Calculated properties

formation of [WO₃(C₂H₄O₂)(H₂O)]²⁻ from [WO₄]²⁻ and C₂H₆O₂ in aqueous solution, ligand, in any protonation state: ethylene glycol / DLPNO-CCSD(T)/CBS//B3LYP-D4 plus ωB97M-V/SMD solvation with no outer waters (remark: not checked against measurements, and ωB97M-V/SMD's mean absolute error on binding constants is 9.3 log units) / log10 of the equilibrium constant at 25 °C: -6.9
ligand exchange [Hf(OH)₄(H₂O)₂] + C₆H₁₅NO₃ → [Hf(C₆H₁₂NO₃)(OH)(H₂O)₂] + 3 H₂O in water, ligand, in any protonation state: triethanolamine / PBE0-D3(BJ)/SMD//B3LYP-D4 with no outer waters (remark: not checked against measurements, and ωB97M-V/SMD's mean absolute error on binding constants is 9.3 log units) / log10 of the equilibrium constant at 25 °C: 8.8
aqueous-phase complexation reaction Ru(OH)₄(H₂O)₂ + NO₃⁻ + H⁺ ⇌ Ru(NO₃)(OH)₃(H₂O)₂ + H₂O, ligand, in any protonation state: nitrate / ωB97M-V/SMD//B3LYP-D4 with no outer waters and a literature proton hydration energy (remark: not checked against measurements, and ωB97M-V/SMD's mean absolute error on binding constants is 9.3 log units) / log10 of the equilibrium constant at 25 °C: 2.8 / standard Gibbs energy of reaction at 25 °C: -16.0 kJ/mol
[Sn(C₂H₃O₂)(OH)₃(H₂O)₂](aq) + C₂H₄O₂(aq) = [Sn(C₂H₃O₂)₂(OH)₂(H₂O)₂](aq) + H₂O, ligand, in any protonation state: acetate / ωB97M-V/SMD//B3LYP-D4 with 12 explicit outer waters plus a DLPNO-CCSD(T) correction found without them (remark: not checked against measurements, and ωB97M-V/SMD's mean absolute error on binding constants is 2.5 log units) / log10 of the equilibrium constant at 25 °C: 0.2
[ReO₃(OH)(H₂O)](aq) + C₂H₄O₂(aq) = [ReO₃(C₂H₄O₂)(OH)](aq) + H₂O, ligand, in any protonation state: acetate / PBE0-D3(BJ)/SMD//B3LYP-D4 with no outer waters (remark: not checked against measurements, and ωB97M-V/SMD's mean absolute error on binding constants is 9.3 log units) / log10 of the equilibrium constant at 25 °C: -1.8
the aqueous equilibrium [Ti(H3SiO4)(OH)5]²⁻ + H4SiO4 ⇌ [TiO(H3SiO4)2(OH)2]²⁻ + 2 H2O, ligand, in any protonation state: silicate / DLPNO-CCSD(T)/CBS//B3LYP-D4 plus ωB97M-V/SMD solvation with no outer waters (remark: not checked against measurements, and ωB97M-V/SMD's mean absolute error on binding constants is 9.3 log units) / log10 of the equilibrium constant at 25 °C: 12.1
aqueous-phase complexation reaction Nb(SO₄)(OH)₃(H₂O)₂ + HSO₄⁻ + H⁺ ⇌ NbO(HSO₄)(SO₄)(H₂O)₃ + H₂O, ligand, in any protonation state: sulfate / r2SCAN-D4/SMD//B3LYP-D4 with no outer waters and a literature proton hydration energy (remark: not checked against measurements, and ωB97M-V/SMD's mean absolute error on binding constants is 9.3 log units) / log10 of the equilibrium constant at 25 °C: -4.5
ligand exchange [Hf(OH)₄(H₂O)₂] + C₄H₆O₅ → [Hf(C₄H₃O₅)(OH)(H₂O)₃] + 2 H₂O in water, ligand, in any protonation state: L-malate / DLPNO-CCSD(T)/CBS//B3LYP-D4 plus ωB97M-V/SMD solvation with no outer waters (remark: not checked against measurements, and ωB97M-V/SMD's mean absolute error on binding constants is 9.3 log units) / log10 of the equilibrium constant at 25 °C: 9.9
[Ti(OH)₄(H₂O)₂](aq) + NH₃(aq) = [Ti(NH₃)(OH)₄(H₂O)](aq) + H₂O / ωB97M-V/SMD//B3LYP-D4 with no outer waters (remark: not checked against measurements, and ωB97M-V/SMD's mean absolute error on binding constants is 9.3 log units) / log10 of the equilibrium constant at 25 °C: 3.0 / standard Gibbs energy of reaction at 25 °C: -17.1 kJ/mol
the aqueous equilibrium [TaO(H3SiO4)(OH)3(H2O)]⁻ + H4SiO4 ⇌ [Ta(H3SiO4)2(OH)4]⁻ + H2O, ligand, in any protonation state: silicate / ωB97M-V/SMD//B3LYP-D4 with 12 explicit outer waters (remark: not checked against measurements, and ωB97M-V/SMD's mean absolute error on binding constants is 2.5 log units) / log10 of the equilibrium constant at 25 °C: 4.6 / standard Gibbs energy of reaction at 25 °C: -26.0 kJ/mol
the aqueous equilibrium [MoO2(C2O4)(H2O)2] + C2H2O4 ⇌ [MoO2(C2HO4)2(H2O)] + H2O, ligand, in any protonation state: oxalate / PBE0-D3(BJ)/SMD//B3LYP-D4 with 12 explicit outer waters (remark: not checked against measurements, and ωB97M-V/SMD's mean absolute error on binding constants is 2.5 log units) / log10 of the equilibrium constant at 25 °C: -5.1
ligand exchange [Zr(OH)₄(H₂O)₂] + C₄H₆O₅ → [Zr(C₄H₄O₅)(OH)₂(H₂O)₂] + 2 H₂O in water, ligand, in any protonation state: L-malate / ωB97M-V/SMD//B3LYP-D4 with 12 explicit outer waters plus a DLPNO-CCSD(T) correction found without them (remark: not checked against measurements, and ωB97M-V/SMD's mean absolute error on binding constants is 2.5 log units) / log10 of the equilibrium constant at 25 °C: 8.6